Computed values

At the r²SCAN+rVV10 level, the band of the C-H stretch of CH bonded to two C and Hf (10 modes per cell) at the reacting site after the step O-H* + HfCp2Cl2 → O-Hf(C5H5)2Cl* + HCl on α-cristobalite SiO2(101) with a single-silanol density of 4.9 nm⁻² (1.6 nm² cell) (remark: such values missed their lab check in r2SCAN+rVV10; the product may have lower forms) shows a lowest harmonic frequency in the band of 3205 cm-1, a harmonic frequency ω of the band's highest-frequency mode of 3262 cm-1, a harmonic vibrational frequency for an electric field normal to the surface of 3237 cm-1 and a harmonic vibrational wavenumber for polarisation in the surface plane of 3231 cm-1.
At the r²SCAN+rVV10 level, the band of the in-plane vibration of H bonded to three Mo (the lower in wavenumber of 2 such; 2 modes per cell) at the reacting site after the step H2 → H* + H* (H2 dissociates at a bond to H) on Mo(110), with half a layer of O in threefold hollows (2×1) (1.1 nm² cell) (remark: such values missed their lab check in r2SCAN+rVV10; the product may have lower forms) shows a lowest harmonic frequency in the band of 685 cm-1 and a harmonic frequency ω of the band's highest-frequency mode of 700 cm-1.
According to r²SCAN+rVV10, the band of the wag of H bonded to Ru and Si (2 modes per cell) at the reacting site after the step SiH3(NiPr2) → SiH3* + NiPr2* on clean (0001) surface of ruthenium (1.0 nm² cell) (remark: such values missed their lab check in r2SCAN+rVV10; the product may have lower forms) has a lowest harmonic frequency in the band of 479 cm-1 and a harmonic frequency ω of the band's highest-frequency mode of 494 cm-1.
At the r²SCAN+rVV10 level, the band of the scissor of NH2 bonded to Si (4 modes per cell) at the reacting site before the step N-H* + HfCl4 → N-HfCl3* + HCl on NH2/NH-terminated β-Si3N4(0001) (6.0 NH2 nm⁻², 6.0 NH nm⁻²) (1.5 nm² cell) (remark: such values missed their lab check in r2SCAN+rVV10) shows a lowest harmonic frequency in the band of 1523 cm-1, a harmonic frequency ω of the band's highest-frequency mode of 1533 cm-1, a harmonic vibrational frequency for an electric field normal to the surface of 1533 cm-1 and a harmonic vibrational wavenumber for polarisation in the surface plane of 1526 cm-1.